Calculated properties

When a MnAl5(10-10) slab in #182 (4.1 Å film) is calculated with r²SCAN, the magnetic moment per atom is 0.5 Bohr magnetons per atom.